Computed values

Ag8Mn7PoF48 in P1 / r2SCAN / mean atomic volume 13.1 A^3/atom
BiSbSe3 in R3m / r²SCAN+rVV10 / mean atomic volume 28.2 A^3/atom
Li3Ti3Ta5Ir8Si8 in R3m / r2SCAN / mean atomic volume 15.5 A^3/atom
Cu2Mn2Mo3O12 in P212121 / r²SCAN+U / mean atomic volume 13.3 A^3/atom